First-principles data

Task: estimate the r2SCAN meta-GGA result for Co3Ni3Ru (R3m).
Answer: average volume per atom 11 Å3/atom

Task: estimate the GAM result for Ba2BrKO6 (R-3).
Answer: effective mass of electrons 0.70 m0